DFT results

rev-vdW-DF2 run on monoclinic Sb4O5Br2 (P2_1/c, no. 14), window: 120 400 finished: wavenumber of the most intense Raman band in the 120–400 cm⁻¹ region = 252 cm⁻¹, maximum zone-center phonon frequency without the nonanalytic correction = 788 cm⁻¹
DFT (r2SCAN) run on monoclinic SrCa(O2)2 (C2, no. 5) (remark: with a line 77% as strong at 272 cm⁻¹) finished: wavenumber of the most intense Raman band in the 120–400 cm⁻¹ region = 302 cm⁻¹